Sc3Sn [Pm-3m], on the lattice of Ti3Sn
functional: r2SCAN
bulk elastic modulus: 153 GPa

HfSnGe2O8 [C2/m]
functional: PBEsol
bulk elastic modulus: 220 GPa

Mg2NiCd [Fm-3m]
functional: HSE12s
bulk elastic modulus: 67 GPa

rock-salt YP [Fm-3m]
functional: LDA
bulk elastic modulus: 98 GPa

HgB2C8N8 [P-3m1]
functional: PET-MAD-S 1.6+D3(BJ) (machine-learned potential)
bulk elastic modulus: 13 GPa

V2CSb [P63/mmc], on the lattice of Ti2CSb
functional: PET-OMat-S (machine-learned potential)
bulk elastic modulus: 67 GPa

PtAg3Cu4 [Pmm2]
functional: EAM (force field)
bulk elastic modulus: 122 GPa

Hf4BP3 [Pm-3m]
functional: SevenNet-0 (machine-learned potential)
bulk elastic modulus: 134 GPa

CaTi2In4 [I4/mmm]
functional: r2SCAN
bulk elastic modulus: 75 GPa

Al6PAs5 [R3]
functional: MACE-MPA-0 (machine-learned potential)
bulk elastic modulus: 86 GPa

ZrWTi3C5 [R3m]
functional: PET-MAD-S 1.6 (machine-learned potential)
bulk elastic modulus: 238 GPa

Pb7SnS6Se2 [C2/m]
functional: PET-OMAD-S (machine-learned potential)
bulk elastic modulus: 52 GPa